Simulation summary

monoclinic InGaZnO4 [No. 10], O self-interstitial, Ga and Zn ordered in rows, charge +1, spin 1/2, about Cs symmetry, nucleus: O with 1 Zn at 2.00 Å and 3 In at 2.15 to 2.18 Å, 3.8 Å from the atom with the most spin, mean of 2 alike
functional: HSE06
remark: the state is in doubt
smallest-magnitude principal value of the ¹⁷O hyperfine tensor: -0.36 MHz
¹⁷O principal hyperfine coupling constant (middle by magnitude): -0.45 MHz
¹⁷O principal hyperfine coupling constant (largest in magnitude): -14.3 MHz
core-polarization contribution to the ¹⁷O isotropic hyperfine coupling constant: 3.81 MHz

methyl-functionalized amorphous SiO2 (model of SiOCH) with 2.8 Si-CH3/nm² and 1.4 OH/nm², reaction O-H* + Ru(EtCp)(NC4H4) → O-Ru(EtCp)* + pyrrole (Ru(EtCp)(NC4H4) = (ethylcyclopentadienyl)(pyrrolyl)ruthenium) at a full inhibitor layer of acetic acid (bound by AcOH + OH* → C2H3O2* + H2O; 0.7 per nm²), 1.45 nm² supercell, gas pressure 10 Pa
functional: transition-state theory on r²SCAN+rVV10
remark: not checked against measurements; no saddle was found; one patch of a glass that a learned potential made; the products lie above the transition state; the slab may have a lower form; with estimated vibrations
log10 of the net rate per site in s⁻¹ at 150 °C, ignoring competing reactions: -14.0
log10 of the net rate per site in s⁻¹ at 250 °C, ignoring competing reactions: -10.7
log10 of the net rate per site in s⁻¹ at 350 °C, ignoring competing reactions: -8.5